Simulation summary

Task: estimate the DFT-HSE06 result for hexagonal cadmium(II) telluride (+0.5% strain applied along the [0001] axis).
Answer: average strain perpendicular to the loading direction -0.141 %

Q: What does DFT-r2SCAN give for AuCu2Sn2 (P3m1, trigonal) (P = 3 GPa)?
A: The N(E) within ~0.2 eV of EF is 0.364 states/eV per atom.

Task: estimate the PET-OMAD-S (machine-learned potential) result for BaCdGa (P63/mmc, hexagonal).
Answer: softest optical mode frequency at q = 0 (negative if unstable) 37.22 cm⁻¹

Q: What does DFT-PBEsol give for Co2GeLaSi (I4mm, tetragonal)?
A: The second-order elastic constant C33 is 153.8 GPa, the second-order elastic constant C44 is 99.98 GPa, the ν_VRH is 0.258, the polycrystalline P-wave velocity is 5.532 km s⁻¹, the transverse sound velocity vt of the polycrystalline aggregate is 3.161 km s⁻¹ and the θD from elastic constants is 414.6 K.

Task: estimate the DFT-r2SCAN result for Ga2LaNiZn (I-4m2, tetragonal).
Answer: N(E) within ~0.2 eV of EF 0.713 states/eV per atom

Q: What does DFT-PBEsol give for Ag3NbS4 (P-43m, cubic)?
A: The formation energy from the elements is -0.48 eV per atom.

Q: What does DFT-PBEsol give for strontium zirconium oxide (R3c, rhombohedral)?
A: The softest optical mode frequency at q = 0 (negative if unstable) is -46.82 cm⁻¹.

Q: What does PET-OMat-S (machine-learned potential) give for ordered HgS0.2Se0.8 (R3m, rhombohedral)?
A: The mean atomic volume is 30.0 Å^3/atom.